NiCo₃Si₄ (R3), Au atom occupying a Ni lattice site (AuNi), 1 in 4
functional: GGA-PBEsol
unit-cell parameter a: 6.264 Å
lattice constant c: 7.729 Å
doped-site bond distance d_avg, averaged over the 13 nearest neighbours: 2.618 Å
atomic volume change ΔΩ/Ω_0: 2.692 %

ReSnS2Te2 (Imm2)
functional: GGA-PBEsol
unit-cell parameter a: 6.843 Å
cell parameter along the b axis: 8.483 Å
lattice constant c: 11.27 Å

rock salt TiN
functional: LDA
unit-cell parameter a: 4.176 Å
calculated density: 5.641 g cm⁻³
mean nearest-neighbour (NN) spacing: 2.088 Å
minimum atomic pair distance r_min: 2.088 Å
measured: a = 4.24 Å, density 5.39 g/cm³ (B1, 298 K, composition about TiN0.97)

ZnSiO3 (R32)
functional: GGA-PBE
unit-cell parameter a: 4.970 Å
lattice constant c: 12.90 Å

WTaTiN₃ (P3m1)
functional: r²SCAN
unit-cell parameter a: 2.894 Å
lattice constant c: 8.495 Å

Pb₂SnS₃ (Immm)
functional: GGA-PBEsol
unit-cell parameter a: 4.126 Å
cell parameter along the b axis: 5.841 Å
lattice constant c: 12.39 Å
calculated density: 7.000 g cm⁻³
mean nearest-neighbour (NN) spacing: 2.896 Å
minimum atomic pair distance r_min: 2.870 Å

ordered W₀.₅Mo₀.₅O₃ (P4cc), Nb atom occupying a W lattice site (NbW), 1 in 4
functional: GGA-PBEsol
unit-cell parameter a: 5.323 Å
lattice constant c: 7.953 Å
doped-site bond distance d_avg, averaged over the 5 nearest neighbours: 1.926 Å
atomic volume change ΔΩ/Ω_0: 4.560 %

trigonal Se (P3₂21), Sb at a substitutional site (SbSe), 11.1% Sb
functional: PBE+D3(BJ)
unit-cell parameter a: 4.054 Å
lattice constant c: 5.159 Å
doped-site bond distance d_avg, averaged over the 2 nearest neighbours: 2.669 Å
atomic volume change ΔΩ/Ω_0: -0.235 %